Simulation summary

## potassium indium bromide (K3In2Br5) (space group I4/mmm, No. 139)
GGA-PBEsol results
remark: without LO-TO splitting
ω_max(Γ): 135 cm⁻¹